Calculated properties

the gas-phase ligand exchange ScBr3 + SiCl(CH3)3 → ScBr2Cl + SiBr(CH3)3 by ωB97X-D3(BJ) -> d(Sc–Cl) of the new bond in the first product 2.26 Å, Sc–Cl Mayer bond order in the first product (new bond) 1.11, Hirshfeld atomic charge of scandium in product 1 0.63 e, interatomic distance R(Si-Br) of the newly created bond in the second product 2.24 Å, Mayer bond index for the Si-Br bond formed in the second product 1.06, partial atomic charge of silicon in the second product (Hirshfeld method) 0.37 e